Computed values

Q: What does r2SCAN+rVV10 with HSE06 band edges give for interstitial Cr in 2H-MoS2 [P63/mmc] (remark: a lower state may be missing; a further charge may be stable)?
A: The lowest stable charge is 0.00 e.

Task: estimate the rev-vdW-DF2 result for solid Ga(Me)3 (molecular crystal, space group C2/c, 8 formula units per primitive cell) (remark: this method missed its lab check on differences between like compounds; melting and decomposition are ignored; this method overstates metal-organics' vapor pressures, on average over tenfold; a very soft mode may overstate the entropy and pressure; this functional's sublimation energies depend on the pseudopotentials).
Answer: log10 of the vapor pressure in Pa (-125 °C) -2.4, log10 of the vapor pressure in Pa (-75 °C) 1.9, log10 of the vapor pressure in Pa (-25 °C) 4.4, log10 of the vapor pressure in Pa (25 °C) 6.0 and sublimation temperature at a vapor pressure of 1 Torr 202 K

Q: What does RPBE//rev-vdW-DF2 give for AlH$_{2}$Br on Al-terminated Al$_{3}$Ti(110) (remark: the same calculation in rev-vdW-DF2 missed its lab check on binding energies)?
A: The harmonic free energy of adsorption at 10 Pa (200 °C) is -0.13 eV, the harmonic free energy of adsorption at 10 Pa (300 °C) is 0.13 eV and the harmonic free energy of adsorption at 10 Pa (400 °C) is 0.39 eV.

Q: What does PBE0-D3(BJ)//ωB97X-D3(BJ) give for the gas-phase ion-pair formation e⁻ + SiH3(OiPr) → SiH2(OiPr)⁺ + H⁻ + e⁻ (remark: not checked against measurements)?
A: The thermochemical threshold energy at 0 K is 9.99 eV.

Task: estimate the optB88-vdW//rev-vdW-DF2 result for cleavage of a bond to H in SiHN(C(CH$_{3}$)(NCH$_{3}$))(CH$_{3}$)* forming SiN(C(CH$_{3}$)(NCH$_{3}$))(CH$_{3}$)* and H* on ruthenium (10$\bar{1}$5) (remark: the same calculation in rev-vdW-DF2 missed its lab check).
Answer: activation barrier from the adsorbed reactant 0.03 eV

Q: What does LAK on r2SCAN geometries give for a Zn atom (bonded to 3 O; 3.60 Å from the defect) at an O vacancy (charge 0; the missing O was bonded to 3 In; nearest metals In at 1.8 Å, In at 1.9 Å, In at 2.3 Å, Ga at 3.2 Å and Zn at 3.6 Å) in amorphous InGaZnO4 of low density (4.75 g/cm³) (remark: such values missed their lab check; a learned potential made the glass)?
A: The quadrupole coupling C_Q of ⁶⁷Zn is 52.1 MHz.

Q: What does ωB97M-V//PBE0-D3(BJ) give for the gas-phase reaction vtms → Si(CH2)(CH3)(CHCH2) + CH4 (vtms: vinyltrimethylsilane, SiC5H12) (remark: this method missed its lab check on main-group barriers)?
A: The activation enthalpy at 298 K (one step) is 367.7 kJ/mol.

Task: estimate the r2SCAN+rVV10 result for a freestanding (10$\bar{1}$0)-oriented α-Al$_{2}$O$_{3}$ (corundum structure, R$\bar{3}$c) film 4 cation layers thick (pristine surface, indexed using lattice parameters 4.8, 4.8 and 13.0 Å) (remark: not checked against measurements; the film left that phase as it relaxed, and what it became depends on the search; the k-mesh can miss a band edge).
Answer: ionisation energy (mean of both faces) 7.20 eV, electron affinity (mean of both faces) 2.98 eV and calculated band gap (counting any surface states) 4.23 eV

Task: estimate the r2SCAN+rVV10 result for the reaction [C6H17N2Si]* + HfCl4 → Cl* + [C6H17N2Si]HfCl3* at a full inhibitor layer of bis(dimethylamino)dimethylsilane (bound by SiMe2(NMe2)2 → SiC6H17N2* + ½ H2; 0.7 per nm²) on clean (0001) facet of Co (in-plane cell area 1.47 nm²) (remark: not checked against measurements; from a constrained structure, not a true saddle).
Answer: transition-state energy (relative to the separated reactants) -0.59 eV and activation barrier (from the adsorbed state) 1.80 eV

Q: What does rev-vdW-DF2 give for the surface reaction Al(CH$_{3}$CH(CH$_{2}$)CH$_{3}$)2(acac)(ads) → Al(CH$_{3}$CH(CH$_{2}$)CH$_{3}$)(acac)(ads) + CH$_{3}$CH(CH$_{2}$)CH$_{3}$(ads) on Al/Sc-terminated Al$_{3}$Sc(111) (acac: acetylacetonate) (remark: this method puts whole depositions too far uphill)?
A: The reaction energy (each species adsorbed separately) is -0.30 eV.

Task: estimate the RPBE on rescaled rev-vdW-DF2 geometries result for substitutional Sc at the Mo site 1.1 Å below the Si-terminated (112) surface of tetragonal MoSi$_{2}$ (remark: the same calculation in rev-vdW-DF2 missed its lab check on pure metals).
Answer: substitution energy (Sc taken from solid Sc, Mo returned to solid Mo) 0.61 eV and segregation energy (from the like site 5.0 Å deep, negative if this site is favored) -0.89 eV

Task: estimate the ωB97M-V//r2SCAN+rVV10 result for the reaction N-H* + SiMe3(OMe) → N-SiMe3* + MeOH (SiMe3(OMe) = methoxytrimethylsilane) on amorphous Si3N4 with 4.3 NH2 and 4.3 NH per nm² (1.16 nm² cell) (remark: r2SCAN+rVV10 missed its lab check on barriers; a higher saddle may lie on the way; its edge-sharing tetrahedra may be unusually reactive; one patch of a glass that a learned potential made; the slab has a lower form).
Answer: activation barrier (from the adsorbed state) 1.52 eV and transition-state energy (relative to the separated reactants) 0.72 eV

Task: estimate the rev-vdW-DF2 with HSE06 band edges result for interstitial Mo in diamond cubic Si [Fd-3m] (with the pure elements as reservoirs) (remark: a lower state may be missing; not checked against measurements).
Answer: formation energy with Fermi level in mid gap 2.31 eV and most stable charge with Fermi level in mid gap 0.00 e

Q: What does harmonic transition-state theory on rev-vdW-DF2 give for the reaction MoCp(CO)2(NO)* → Mo(cyclo[CCHCHCHCH])(CO)2(NO)* + H* on Mo(110) precovered with 11.4 H per nm² (slab cell with a surface area of 1.75 nm²) (remark: this method missed its lab check on clean surfaces' barriers; the barrier may be too high, as the path starts above the reactants' lowest state; may be too fast, as any rise to the separated fragments isn't counted)?
A: The log10 of the reaction probability per collision from the gas (300 °C, if the layer doesn't block it) is 0.0.

Task: estimate the r2SCAN+rVV10 result for the reaction B-C + H2O → B-OH + H-C of one molecule with one B-C bond in amorphous SiBCN containing 8 atomic percent hydrogen (modeled as Si$_{28}$B$_{24}$N$_{54}$C$_{8}$H$_{10}$) (local environment of one bond selected as typical: 1.55 Å long, 2 N and 1 C on the attacked B, 2 B and 2 Si on the outgoing C, whose other bonds lie at 99°, 111° and 118° to it) (remark: this method missed its lab check on reaction energies; the glass is a bond-switching model; this glass's gap and easiest reactions may be those of defects).
Answer: free energy of reaction (each gas at 1 bar, 25 °C) 0.39 eV, free energy of reaction (each gas at 1 bar, 400 °C) 1.02 eV and free energy of reaction (each gas at 1 bar, 900 °C) 1.83 eV

Task: estimate the ωB97M(2)//PBE0-D3(BJ) result for the gas-phase reaction AlMe2(OSiMe3) → AlMe2 + OSiMe3 (remark: not checked against measurements).
Answer: bond dissociation enthalpy at 298 K 573.9 kJ/mol